Simulation summary

formula; space group; case; functional; E_surf [J m⁻²]
MgLiH3; R3c, no. 161; (10-10) surface plane; r2SCAN meta-GGA; 0.67
Hf2ZrNi9; P63/mmc; (10-12) surface, no spin; r2SCAN meta-GGA; 2.57